transition-state theory on r2SCAN-D4//PBE0-D3(BJ) with Lindemann falloff gives the gas-phase reaction W((CH3)3CN)2(N(CH3)2)2 → WH((CH3)3CN)2(N(CH3)2) + CH3NCH2 (remark: the same calculation in ωB97M-V missed its lab check on main-group rates) a log₁₀ of the unimolecular rate constant k<sub>uni</sub> (s⁻¹) at 300 °C in 100 Pa of N<sub>2</sub> of -5.9.